Simulation summary

HSE06@PBE predicts that a two-dimensional structure of SnBiSbTe4 has a calculated electronic band gap of 0.9 eV. GW (G0W0@PBE) predicts that SnGe3SSe3 (No. 6) has a calculated electronic band gap of 0.9 eV.